DFT results

- AsHS2 in No. 33, (100)-oriented surface: r2SCAN ionization potential 6.2 eV